r²SCAN+rVV10 run on a-SiO2 (4.1 OH/nm²), reaction O-H* + RuCp2 → O-Ru(C5H5)* + CpH (RuCp2 = bis(cyclopentadienyl)ruthenium) at a full inhibitor layer of trimethoxy(propyl)silane (bound by Si(nPr)(OMe)3 + H* → SiC5H13O2* + CH4O; 2.8 per nm²), less one molecule per cell,, 1.45 nm² cell (remark: one patch of a glass that a learned potential made; the slab has a lower form) finished: reacting H-C distance at the transition state = 1.40 Å, reacting Ru-O distance at the transition state = 3.33 Å, reacting O-H distance at the transition state (shortest of 3) = 0.98 Å, reacting O-H distance at the transition state (longest of 3) = 2.28 Å, reacting Ru-C distance at the transition state (shortest of 5) = 2.23 Å, reacting Ru-C distance at the transition state (longest of 5) = 2.95 Å
r²SCAN+rVV10 run on amorphous Al2O3 with 7.2 OH per nm², reaction O-H* + AlMe3 → O-AlMe2* + CH4 (AlMe3 = trimethylaluminium) at a full inhibitor layer of acetic acid (bound by AcOH + OH* → C2H3O2* + H2O; 5.4 per nm²), less one molecule per cell,, 1.11 nm² cell (remark: an unconfirmed saddle; one patch of a glass that a learned potential made; the reference layer relaxed to a lower form; the slab has a lower form) finished: reacting H-C distance at the transition state = 1.33 Å, reacting Al-O distance at the transition state = 2.97 Å, reacting O-H distance at the transition state = 1.32 Å, reacting Al-C distance at the transition state = 2.10 Å